Calculated properties

Q: What does HSE06 on r2SCAN geometries give for an In atom (bonded to 5 O at 2.08 to 2.21 Å) in amorphous 3:1:1 indium-gallium-zinc oxide (undefected host, quenched structure no. 1) (remark: such values missed their lab check, which had only other elements; a learned potential made the glass)?
A: The indium-115 quadrupolar coupling C_Q is 175 MHz.